the RPA on formation and cohesion (on r2SCAN's orbitals) gives the indium chromium sulfide InCr4S8 (F-43m) an E_coh (RPA) of 3.84 eV/atom.